DFT results

[r2SCAN] Mg2RuSi2 (C2/m): ruthenium electric field gradient (Vzz) = -4.22 ×10²¹ V/m², electric field gradient asymmetry η at the ruthenium nucleus = 0.91, magnitude of the Ru quadrupole coupling constant = 46.9 MHz, highest pure quadrupole resonance frequency of ruthenium = 12.6 MHz
[r2SCAN+rVV10] BeB₂H₆ (Ibam): beryllium electric field gradient (Vzz) = -0.68 ×10²¹ V/m², electric field gradient asymmetry η at the beryllium nucleus = 0.14, magnitude of the Be quadrupole coupling constant = 0.874 MHz, highest pure quadrupole resonance frequency of beryllium = 0.438 MHz, boron electric field gradient (Vzz) = 0.70 ×10²¹ V/m², electric field gradient asymmetry η at the boron nucleus = 1
[r2SCAN+rVV10] rhodium selenide RhSe₄ (P2₁/c): rhodium electric field gradient (Vzz) = -4.27 ×10²¹ V/m², electric field gradient asymmetry η at the rhodium nucleus = 0.42
[r2SCAN] yttrium nickel phosphide YNiP₂ (I4̄m2): yttrium electric field gradient (Vzz) = -0.22 ×10²¹ V/m², electric field gradient asymmetry η at the yttrium nucleus = 0.00, nickel electric field gradient (Vzz) = 0.71 ×10²¹ V/m², electric field gradient asymmetry η at the nickel nucleus = 0.00, magnitude of the Ni quadrupole coupling constant = 2.78 MHz, highest pure quadrupole resonance frequency of nickel = 1.39 MHz